First-principles data

With DFT (LDA), we obtain for an alpha-Pt3Nb(100) slab (4.6 Å film) a work function Φ of 5.63 eV.

Calculations on the neutral zinc vacancy in BiZn2SbO6 (R-3) (40-atom cell, from the pure elements) with DFT (LDA) (remark: doubtful: it includes the strain energy of another functional's geometry) yield a formation energy E_f of 4.70 eV.